1. Zr3NbN4 (space group P4/mmm, no. 123): r2SCAN meta-GGA E_form -1.7 eV/atom